DFT results

At the r2SCAN level, β-Ga2O3 (C2/m) with Pb on 4.17% of the Ga sites (1.6×10²¹ cm⁻³) (periodic array of neutral dopants, site beside 6 O, at the undoped r2SCAN lattice, site symmetry m, no spin-orbit coupling) (remark: not checked against measurements; another form is close in energy, and other methods may prefer it; its carriers are neither clearly free nor bound) shows a calculated mean energy of the majority-spin Pb s level in the gap (above the valence band edge) of 2.31 eV, a calculated bottom of the majority-spin Pb s level in the gap (above the valence band edge) of 2.04 eV, a calculated top of the majority-spin Pb s level in the gap (above the valence band edge) of 2.41 eV, a filling of the majority-spin Pb s level in the gap of 98 % and a share on Pb of the majority-spin Pb s level in the gap of 37 %. At the LAK on r²SCAN geometries level, GaAs (F-43m) with Pb on 3.12% of the Ga sites (6.9×10²⁰ cm⁻³) (periodic array of neutral dopants, at the undoped r2SCAN lattice, no spin-orbit coupling) (remark: not checked against measurements; its carriers are neither clearly free nor bound) shows a calculated mean energy of the majority-spin Pb s level in the gap (above the valence band edge) of 1.25 eV, a calculated bottom of the majority-spin Pb s level in the gap (above the valence band edge) of 0.91 eV, a calculated top of the majority-spin Pb s level in the gap (above the valence band edge) of 1.36 eV, a filling of the majority-spin Pb s level in the gap of 96 % and a share on Pb of the majority-spin Pb s level in the gap of 27 %.